Simulation summary

We ran r2SCAN+U on IrNiSr2O6 in P2_1/c and found that its bulk modulus is 150 GPa.
When RuCuO5 in I4/mmm is calculated with r2SCAN+rVV10, the largest atomic moment is 0.60 μB, the magnetisation is 0.00 T and the lead of parallel spins over the best other order is -17 meV per magnetic atom.
When NbO2 in I4_1/a is calculated with r2SCAN, the volume is 11.7 Å³ per atom.
We ran r2SCAN on Al5Mn3 in I4/mmm and found that its density is 4.42 g/cm³, its cohesive energy is 3.74 eV/atom and its states at Fermi level is 0.285 per eV per atom.
When Hg2La (21-30) in P6_3/mmc is calculated with r2SCAN, the work function is 3.46 eV.
We ran r2SCAN+rVV10 on Mn2Sc2Se5 in P2/c and found that its calculated band gap is 0.37 eV.
When GaCo3Zr3Si2 in P-62m (double counting: fixed, bands: pbesol, kelvin: 600) is calculated with PBEsol+DMFT at 600 K with a fixed double counting, paramagnetic, the paramagnet's gap by DMFT is 0.0 eV, the mass enhancement by DMFT is 1.69, the electronic heat capacity coefficient γ by DMFT, per formula unit is 42.7 mJ/(mol K²), the paramagnet's largest lasting local moment along one axis by DMFT is 0.53 μB and the largest instantaneous local moment along one axis by DMFT is 1.52 μB.
We ran r2SCAN+rVV10 on Al2Co5Te3 in P3m1 and found that its density is 6.92 g/cm³, its energy above competing phases is 150 meV/atom, its cohesive energy is 4.15 eV/atom and its states at Fermi level is 0.63 per eV per atom.
When FeKO2 (100) in Pna2_1 is calculated with r2SCAN+U, the surface energy is 0.92 J/m².
When RuAlO4 in I4_1md is calculated with HSE06, the volume is 9.7 Å³ per atom.
We ran r2SCAN on Mg2ZrO3 in P-3m1 and found that its formation energy is -2.86 eV per atom.
When GaCr3 in Pm-3n is calculated with r2SCAN, the net magnetic moment is 0.00 μB per atom.